{"compound": "bare bixbyite In2O3(111)", "system": "surface O atom (bonded to O and 2 In; 0.2 Å below the adsorbate-free surface's top heavy atom) beside reacted F2 (split into 2 × F (on In)), coverage 0.56 per nm²", "method": "r2SCAN ΔSCF on r2SCAN+rVV10 geometries", "remark": "its lab check passed, but had no case like this; other products may be lower", "initial-state term of ΔEB(O 1s) relative to the substrate line [eV]": 1.68}
{"compound": "amorphous SiO2 bearing 4.1 OH groups per square nanometer", "system": "surface O atom (bonded to Si; accepting an H bond from O; 0.7 Å below the adsorbate-free surface's top heavy atom) beside intact adsorbed OH, 0.69 nm⁻² coverage", "method": "r2SCAN ΔSCF on r2SCAN+rVV10 geometries", "remark": "its lab check passed, but had no case like this; one small patch, and a learned potential made the glass; the surface is metastable, as it has a lower form; a bond of the surface opens; about the mean of a spin-split line", "initial-state term of ΔEB(O 1s) relative to the substrate line [eV]": 1.02}